DFT results

When the band of the rock of CH2 bonded to C and N (mixed with the torsion of OH bonded to Si; C-C stretch of CH2 bonded to two C; the 2nd highest in wavenumber of 4 such; one mode per cell) at the reacting site after the step O-H* + SiMe3(NC4H8) → O-SiMe2(NC4H8)* + CH4 on α-cristobalite SiO₂(101) with a single-silanol density of 4.9 nm⁻² (1.6 nm² supercell) is calculated with r2SCAN+rVV10 (remark: such values missed their lab check in r2SCAN+rVV10; the product may have lower forms), the harmonic wavenumber is 1059 cm-1.